DFT results

With r2SCAN+rVV10, we obtain for K2Hg5Se6 (No. 1) a total magnetic moment per atom of 0.00 μ_B/atom. Calculations on TiTeSe (No. 156) with r²SCAN yield a solar absorptance of a flat surface of 57 % and a luminous transmittance in daylight (200 nm film) of 0.0 %. With PBEsol, we obtain for TiNbCN (No. 123) an ωln of 30.3 meV, a clean-limit London penetration depth of 36 nm, a superconducting coherence length in the clean limit of 52 nm, a Fermi-surface variation of the superconducting energy gap Δ of 31 % and a λ × mean-squared phonon energy of 1260 meV². Calculations on LiPd2H (I4/mmm) with PBEsol with the coupling to phonons yield a Sommerfeld coefficient of 3.82 mJ/(mol K²). With r²SCAN, we obtain for SmCo2O2 (No. 12) a mass per unit volume of 8.11 g cm⁻³, a signed distance to the hull of all other phases (positive above) of 626 meV/atom and a DOS at EF of 0.33 per eV per atom. Calculations on SrPtAs (P63/mmc) with r²SCAN yield an intraband plasma energy at the r2SCAN level of 4.79 eV, an electrical resistivity of a square nanowire 8 nm wide at 300 K (r2SCAN) of 41.4 micro-ohm cm, a phonon contribution to the resistivity at 77 K (Ziman formula, r2SCAN meta-GGA) of 10.25 micro-ohm cm, a r2SCAN phonon-limited TCR at 300 K of 0.34 % per K, a Drude relaxation time at 300 K (r2SCAN) of 4.4 fs and a maximum-to-minimum directional resistivity ratio of 14.22. With DD-RSH-CAM with spin-orbit coupling, we obtain for Na2PtH6 (Fm-3m) a theoretical minimum direct energy gap less the fundamental gap with the dielectric-dependent range-separated hybrid DD-RSH-CAM of 0.87 eV. Calculations on NdInS2 (No. 227) with r2SCAN+rVV10 yield a lowest optic-mode frequency ω_opt,min of 15 cm^-1, a lowest polar phonon frequency of 42 cm^-1 and a width of the range with a negative dielectric constant within the 30–330 cm⁻¹ window of 116 cm^-1. With r2SCAN with independent particles and G0W0's gap, we obtain for Na16PdO7 (No. 225) (gap: G0W0, wavelength: 589, thickness: 500) a variation of the optical absorption onset with polarisation of 0.00 eV, an α(589 nm) of 0.00 per μm, a theoretical maximum solar cell efficiency for a film 500 nm thick of 5.1 %, a high-frequency dielectric constant ε∞ in the independent-particle approximation of 3.65 and an Abbe number (νd) of 4.4. With HSE06, we obtain for tantalum oxytriiodide (TaOI3) (No. 12) a theoretical Eg (direct) of 1.81 eV. Calculations on (HF)4(NO2F) (No. 1) with optB86b-vdW yield a mean atomic volume of 11.6 Å3/atom. Calculations on HgSn(BO3)2 (No. 148) with HSE06 yield a theoretical Eg (direct) of 3.81 eV. With HSE06, we obtain for KSrAs (No. 187) a theoretical Eg (direct) of 0.19 eV and a mass per unit volume of 2.71 g cm⁻³. With r²SCAN, we obtain for BaPtC3 (No. 166) an electrical resistivity at 300 K of 6.4 micro-ohm cm. With r²SCAN, we obtain for MgHf3N4 (No. 221) a formation enthalpy of -1.83 eV atom⁻¹. Calculations on YbHfO3 (No. 62) with r²SCAN yield a shear modulus μ of 91 GPa and an E of 233 GPa. With r²SCAN, we obtain for LaAl (No. 63) a mean atomic volume of 26.6 Å3/atom. Calculations on rubidium hydrosulfide (RbHS) (No. 11) with HSE06 yield a theoretical electronic band gap of 4.19 eV. Calculations on Tl2MnVCl6 (No. 225) with r2SCAN+U+rVV10 yield a DOS effective mass of electrons mde of 1.01 m0, a smallest vertical gap to the next band up among states near the conduction band edge of 0.18 eV, an electron effective mass in the lightest direction of 0.79 m0, a largest principal value of the conduction-band effective mass tensor of 0.79 m0, an interband spacing to the next-higher band at the electron band edge of 0.18 eV and a hole density-of-states effective mass of 10.04 m0. Calculations on HgZn4Te5 (Imm2) (temperature: 300, bands: hse06, carriers: electrons, doping: 19) with strained cells' levels (r2SCAN, without spin-orbit coupling) yield a deformation potential constant E1 for electrons of 6.9 eV. Calculations on YHTe (P-6m2) (temperature: 600, doping: 20) with r²SCAN yield an electron m*_cond at n = 10²⁰ cm⁻³ and 600 K of 0.60 m0, an n-type Nv*K* at 600 K and a carrier density of 10²⁰ cm⁻³ of 5.3, a peak thermoelectric power factor (PF) for electrons along the most favorable axis at 600 K with a constant relaxation time of 10 fs of 104.7 μW/(cm K²), an inertial (conductivity) effective mass at 600 K with 10²⁰ holes/cm³ of 0.38 m0, a Fermi surface complexity factor at 600 K for a hole concentration of 10²⁰ cm⁻³ of 1.2 and a doping-optimized p-type power factor along the most favorable axis at 600 K for a 10 fs scattering time of 11.7 μW/(cm K²). Calculations on Na3Sc(BO3)2 (P21/c) with r²SCAN yield a low-frequency dielectric constant of 10.0. Experiment gives Mg3N2 (Ia-3) a density of 2.71 g/cm³ (specific gravity). Experiment gives Mg3N2 (anti-bixbyite, Ia-3) a band gap of 2.8 eV. With HSE06, we obtain for anti-La2O3-type magnesium nitride a theoretical Eg (direct) of 2.84 eV, a mass per unit volume of 2.95 g cm⁻³ and a signed distance to the hull of all other phases (positive above) of 132 meV/atom. Calculations on PaTaTc2 (No. 225) with r²SCAN yield a formation enthalpy of -0.24 eV atom⁻¹.